Computed values

Within DFT-r2SCAN, Y2NbRu5Si2 (P4/mbm) is found to have a 4d-projected electron count per Y site in the occupied bands of 2.1, a barycentre of the filled part of the Y 4d band referenced to the Fermi energy of -2.37 eV, a 4d-projected electron count per Nb site in the occupied bands of 3.9, a barycentre of the filled part of the Nb 4d band referenced to the Fermi energy of -2.57 eV, a 4d-projected electron count per Ru site in the occupied bands of 7.4 and a barycentre of the filled part of the Ru 4d band referenced to the Fermi energy of -2.34 eV.
Within r2SCAN+rVV10, triclinic TlAsH2Cl8 (P-1, No. 2) is found to have a 6s-projected electron count per Tl site in the occupied bands of 1.0, a normalized first moment of the occupied Tl 6s projected density of states about the VBM of -6.29 eV, a 6p-projected electron count per Tl site in the occupied bands of 1.3, a 4s-projected electron count per As site in the occupied bands of 2.0, a normalized first moment of the occupied As 4s projected density of states about the VBM of -8.89 eV and a 4p-projected electron count per As site in the occupied bands of 2.2.
Within DFT-r2SCAN, cubic RuIrGaSi (F-43m, No. 216) is found to have a 4p-projected electron count per Ga site in the occupied bands of 2.1, a barycentre of the filled part of the Ga 4p band referenced to the Fermi energy of -5.86 eV, a 3p-projected electron count per Si site in the occupied bands of 2.5 and a barycentre of the filled part of the Si 3p band referenced to the Fermi energy of -6.00 eV.
Within DFT-r2SCAN, Ni2Zn3 (R-3m) is found to have a 3d-projected electron count per Ni site in the occupied bands of 9.1, a barycentre of the filled part of the Ni 3d band referenced to the Fermi energy of -1.65 eV, a 3d-projected electron count per Zn site in the occupied bands of 10 and a barycentre of the filled part of the Zn 3d band referenced to the Fermi energy of -7.50 eV.